First-principles data

B3LYP-D4/C-PCM gives the intermediate in the aqueous cleavage of the Si-H bond of SiH(SiH3)2-H (a cluster model of silicon) by HF2⁻ (no further explicit waters, etchant at 1 mol/L, associative path; at this point: adduct) a Si–H_LG distance (LG: leaving group) of 1.677 Å, a length of the new Si-F bond of 1.762 Å and a ∠(new ligand–central atom–leaving group) of 179 degrees.
B3LYP-D4/C-PCM predicts that the intermediate in the aqueous cleavage of the Si-H bond of SiH(SiH3)2-H (a cluster model of silicon) by two HF (3 further explicit waters, etchant at 1 mol/L, its parts already together, associative path; at this point: adduct) has a Si–H_LG distance (LG: leaving group) of 1.625 Å, a length of the new Si-F bond of 1.855 Å and a ∠(new ligand–central atom–leaving group) of 179 degrees.
B3LYP-D4/C-PCM gives the first transition state in the aqueous cleavage of the Si-H bond of Si(OSiH3)2(SiH3)-H (a cluster model of silicon's native oxide) by HF (3 further explicit waters, etchant at 1 mol/L, associative path; at this point: Si-F forms and 2 H transfers) a Si–H_LG distance (LG: leaving group) of 1.480 Å, an abs(ν_imag) of 494 cm⁻¹, a Si-F distance (forming bond) of 1.960 Å and a bond angle between the attacking and departing groups of 84 degrees.
ωB97X-D3(BJ) gives the reactant-complex minimum on the gas-phase potential energy surface for the oxidative addition RhCl(CO)₂ + SiH₂Cl₂ → RhH(SiHCl₂)Cl(CO)₂ (spin-zero state) a r(Si–H) of the scissile bond of 1.46 Å, a silicon-hydrogen bond order from Mayer analysis for the bond that the reaction breaks of 0.95, a rhodium–silicon distance for the bond that the reaction forms of 3.61 Å, a Mayer bond order of the Rh–Si bond formed in the reaction of 0.00, a rhodium–hydrogen distance for the bond that the reaction forms of 3.97 Å and a Mayer bond order of the Rh–H bond formed in the reaction of 0.00.
B3LYP-D4/C-PCM gives the first intermediate in the aqueous cleavage of the Si-H bond of SiH2F-H by water (3 further explicit waters, in pure water, associative path; at this point: adduct) a Si–H_LG distance (LG: leaving group) of 1.474 Å, a length of the new Si-O bond of 2.360 Å and a ∠(new ligand–central atom–leaving group) of 78 degrees.
ωB97X-D3(BJ) gives the pre-reaction complex of the gas-phase ligand exchange SiH₂Cl₂ + AlI₃ → SiHCl₂I + AlHI₂ (spin-zero state) a r(Si–H) of the scissile bond of 1.47 Å, a silicon-hydrogen bond order from Mayer analysis for the bond that the reaction breaks of 0.94, a r(Al–I) of the scissile bond of 2.47 Å, an aluminum-iodine bond order from Mayer analysis for the bond that the reaction breaks of 1.13, a silicon–iodine distance for the bond that the reaction forms of 3.60 Å and a Mayer bond order of the Si–I bond formed in the reaction of 0.09.
B3LYP-D4/C-PCM predicts that the intermediate in the aqueous oxidation of the Si-H bond of Si(SiH3)(PH2)(OH)-H (a cluster model of silicon with phosphorus) by peracetic acid (3 further explicit waters, etchant at 1 mol/L, multistep oxidation; at this point: adduct) has a Si–H_LG distance (LG: leaving group) of 1.493 Å.
ωB97X-D3(BJ) gives gaseous SiH2ClI⁻ (doublet, anion of: chloroiodosilane) a distance from central Si to ligand H of 1.490 Å, a Si–Cl distance of 2.235 Å, a Si–I distance of 2.750 Å, a Cl–Si–H angle of 98 degrees, a Cl–Si–I angle of 161 degrees and an angle between two Si–H bonds of 107 degrees.
ωB97X-D3(BJ) predicts that the transition state for the insertion reaction SiH₄ + SiH₂ → Si₂H₆ in the gas phase (S = 0 pathway) has a length of the breaking Si–H bond of 1.53 Å, a Si–H Mayer BO (bond being broken) of 0.65, a Si···Si distance (forming bond) of 2.81 Å, a forming Si···Si Mayer bond order of 0.33, a Si-H distance (forming bond) of 1.79 Å and a MBO of the forming Si–H bond of 0.29.
ωB97X-D3(BJ) predicts that gaseous SiH2(NCO) (name: dihydrido(isocyanato)silicon) has a distance from central Si to ligand H of 1.484 Å, a Si–N distance of 1.714 Å, an angle between two Si–H bonds of 111 degrees and a H–Si–N angle of 108 degrees.
ωB97X-D3(BJ) gives gaseous SiH3(iPr) (name: isopropylsilane) a distance from central Si to ligand H of 1.489 Å, a distance from central Si to ligand C of 1.878 Å, a θ_min(C–Si–H) of 110 degrees, a maximum bond angle θ(C-Si-H) of 111 degrees, a smallest hydrogen–silicon–hydrogen angle of 108 degrees and a largest hydrogen–silicon–hydrogen bond angle of 109 degrees.
B3LYP-D4/C-PCM gives the second intermediate in the aqueous cleavage of the Si-H bond of SiF3-H by HF (3 further explicit waters, etchant at 1 mol/L, associative path; at this point: adduct) a Si–H_LG distance (LG: leaving group) of 1.482 Å, a length of the new Si-O bond of 2.040 Å and a ∠(new ligand–central atom–leaving group) of 85 degrees.
ωB97X-D3(BJ) gives the transition state of the gas-phase reaction MoH2Cp2 + cyclo[OSiH2OSiH2] → MoH(OSiH2OSiH3)Cp2 (singlet path; second reactant: a molecular model of a siloxane ring of two Si; surface modeled: silica) a Si-H distance (forming bond) of 1.51 Å and a MBO of the forming Si–H bond of 0.71.
ωB97X-D3(BJ) gives the gas-phase insertion SiH(N(CH3)2)3 + SiH2 → CH3N(CH3)Si(N(CH3)2)(SiH3)N(CH3)CH3 a distance between the Si and H atoms of the reacting bond in the first reactant of 1.49 Å, a Si–H Mayer bond order in the first reactant (reacting bond) of 0.97 and a Hirshfeld stockholder charge of the first reactant's silicon atom of 0.41 e.
ωB97X-D3(BJ) predicts that the transition state of the gas-phase protolysis SiH4 + HI → SiH3I + H2 (singlet path) has a length of the breaking Si–H bond of 1.72 Å, a Si–H Mayer BO (bond being broken) of 0.37, a length of the breaking H–I bond of 2.13 Å, a H–I Mayer BO (bond being broken) of 0.24, a Si-I distance (forming bond) of 2.90 Å and a MBO of the forming Si–I bond of 0.55.
B3LYP-D4/C-PCM predicts that the first intermediate in the aqueous cleavage of the Si-H bond of Si(SiH3)3-H (a cluster model of silicon) by OH⁻ with N(CH3)4⁺ (3 further explicit waters, etchant at 1 mol/L, its parts already together, associative path; at this point: adduct) has a Si–H_LG distance (LG: leaving group) of 1.491 Å, a length of the new Si-O bond of 1.841 Å and a ∠(new ligand–central atom–leaving group) of 88 degrees.
ωB97X-D3(BJ) predicts that the first-order saddle point along the gas-phase oxidative-addition pathway from RhCl₃ + SiH₄ to RhH(SiH₃)Cl₃ (step 1 of 2 on the singlet surface) has a r(Si–H) of the scissile bond of 1.55 Å, a silicon-hydrogen bond order from Mayer analysis for the bond that the reaction breaks of 0.59, a rhodium–silicon distance for the bond that the reaction forms of 2.83 Å, a Mayer bond order of the Rh–Si bond formed in the reaction of 0.27, a rhodium–hydrogen distance for the bond that the reaction forms of 1.74 Å and a Mayer bond order of the Rh–H bond formed in the reaction of 0.34.
B3LYP-D4/C-PCM gives the second transition state in the aqueous cleavage of the Si-H bond of Si(GeH3)2(OH)-H (a cluster model of SiGe) by HF2⁻ (3 further explicit waters, etchant at 1 mol/L, associative path; at this point: Si-H breaks and 2 H transfers) a Si–H_LG distance (LG: leaving group) of 1.840 Å and an abs(ν_imag) of 919 cm⁻¹.
ωB97X-D3(BJ) gives the transition state of the gas-phase addition MoO2(acac)2 + SiH4 → MoH(O)(SiH3O)(acac)2 (singlet path; acac: acetylacetonate) a length of the breaking Si–H bond of 1.57 Å, a Si–H Mayer BO (bond being broken) of 0.58, a Mo-H distance (forming bond) of 1.91 Å, a MBO of the forming Mo–H bond of 0.38, a Si-O distance (forming bond) of 2.01 Å and a MBO of the forming Si–O bond of 0.47.
B3LYP-D4/C-PCM predicts that the intermediate in the aqueous cleavage of the Si-H bond of SiH2(GeH3)-H (a cluster model of SiGe) by HF (3 further explicit waters, etchant at 1 mol/L, associative path; at this point: adduct) has a Si–H_LG distance (LG: leaving group) of 1.493 Å, a length of the new Si-F bond of 1.862 Å and a ∠(new ligand–central atom–leaving group) of 88 degrees.
B3LYP-D4/C-PCM gives the second transition state in the aqueous cleavage of the Si-H bond of Si(GeH3)2(SiH3)-H (a cluster model of SiGe) by water (3 further explicit waters, in pure water, associative path; at this point: Si-H breaks and 2 H transfers) a Si–H_LG distance (LG: leaving group) of 1.762 Å and an abs(ν_imag) of 817 cm⁻¹.
B3LYP-D4/C-PCM gives the intermediate in the aqueous cleavage of the Si-H bond of SiH2F-H by OH⁻ (3 further explicit waters, etchant at 1 mol/L, associative path; at this point: adduct) a Si–H_LG distance (LG: leaving group) of 1.493 Å, a length of the new Si-O bond of 1.850 Å and a ∠(new ligand–central atom–leaving group) of 92 degrees.
ωB97X-D3(BJ) predicts that the gas-phase addition MoO2Br2 + SiH4 → MoH(O)(SiH3O)Br2 has a separation in the product of the silicon and hydrogen atoms whose bond was cleaved of 4.09 Å, a Mayer bond order of the broken Si-H bond in the product of 0.00, a d(Mo–H) of the new bond in the product of 1.66 Å, a MBO(Mo–H) for the new bond in the product of 0.90, a d(Si–O) of the new bond in the product of 1.67 Å and a MBO(Si–O) for the new bond in the product of 0.95.
ωB97X-D3(BJ) gives the gas-phase ligand exchange SiHCl3 + Al(N(CH3)2)3 → SiCl3N(CH3)2 + AlH(N(CH3)2)2 a distance between the Si and H atoms of the reacting bond in the first reactant of 1.47 Å, a Si–H Mayer bond order in the first reactant (reacting bond) of 0.94, a Hirshfeld stockholder charge of the first reactant's silicon atom of 0.35 e, a length of the reacting Al–N bond in the second reactant of 1.78 Å, a Mayer bond order in reactant 2 of the Al–N bond involved in the reaction of 1.11 and a Hirshfeld partial charge on the Al atom of the second reactant of 0.58 e.
B3LYP-D4/C-PCM predicts that the intermediate in the aqueous oxidation of the Si-H bond of Si(OSiH3)3-H (a cluster model of silicon's native oxide) by H2O2 with NH3 (3 further explicit waters, etchant at 1 mol/L, its parts already together, multistep oxidation; at this point: adduct) has a Si–H_LG distance (LG: leaving group) of 1.486 Å.
B3LYP-D4/C-PCM predicts that the first transition state in the aqueous oxidation of the Si-H bond of SiH2(GeH3)-H (a cluster model of SiGe) by peracetic acid (3 further explicit waters, etchant at 1 mol/L, multistep oxidation; at this point: Si-O forms and 2 H transfers) has a Si–H_LG distance (LG: leaving group) of 1.491 Å, an abs(ν_imag) of 372 cm⁻¹, a Si-O distance (forming bond) of 2.015 Å and a bond angle between the attacking and departing groups of 79 degrees.
B3LYP-D4/C-PCM gives the first transition state in the aqueous oxidation of the Si-H bond of Si(SiH3)(NH2)(OH)-H (a cluster model of silicon with nitrogen) by HO2⁻ (3 further explicit waters, etchant at 1 mol/L, multistep oxidation; at this point: Si-O forms) a Si–H_LG distance (LG: leaving group) of 1.508 Å, an abs(ν_imag) of 76 cm⁻¹, a Si-O distance (forming bond) of 2.336 Å and a bond angle between the attacking and departing groups of 177 degrees.
ωB97X-D3(BJ) gives the gas-phase protolysis SiH3N(CH3)2 + N2H4 → SiH2(N(CH3)2)(NHNH2) + H2 a distance between the Si and H atoms of the reacting bond in the first reactant of 1.49 Å, a Si–H Mayer bond order in the first reactant (reacting bond) of 0.95, a Hirshfeld stockholder charge of the first reactant's silicon atom of 0.34 e, a length of the reacting H–N bond in the second reactant of 1.02 Å and a Mayer bond order in reactant 2 of the H–N bond involved in the reaction of 0.99.
ωB97X-D3(BJ) gives gaseous SiH2(OH)⁺ (singlet, cation of: dihydrido(hydroxo)silicon) a distance from central Si to ligand H of 1.462 Å, a Si–O distance of 1.568 Å, an angle between two Si–H bonds of 125 degrees, a θ_min(H–Si–O) of 114 degrees and a maximum bond angle θ(H-Si-O) of 121 degrees.
B3LYP-D4/C-PCM predicts that the second transition state in the aqueous oxidation of the Si-H bond of SiH(SiH3)2-H (a cluster model of silicon) by H2O2 with NH3 (3 further explicit waters, etchant at 1 mol/L, its parts already together, multistep oxidation; at this point: H-O forms, Si-H breaks and O-O breaks) has a Si–H_LG distance (LG: leaving group) of 1.617 Å and an abs(ν_imag) of 624 cm⁻¹.
B3LYP-D4/C-PCM gives the intermediate in the aqueous cleavage of the Si-H bond of Si(OSiH3)3-H (a cluster model of silicon's native oxide) by two HF (3 further explicit waters, etchant at 1 mol/L, its parts already together, associative path; at this point: adduct) a Si–H_LG distance (LG: leaving group) of 1.473 Å, a length of the new Si-F bond of 1.757 Å and a ∠(new ligand–central atom–leaving group) of 89 degrees.
B3LYP-D4/C-PCM gives the first intermediate in the aqueous oxidation of the Si-H bond of Si(GeH3)2(OH)-H (a cluster model of SiGe) by peracetic acid (3 further explicit waters, etchant at 1 mol/L, multistep oxidation; at this point: adduct) a Si–H_LG distance (LG: leaving group) of 1.486 Å.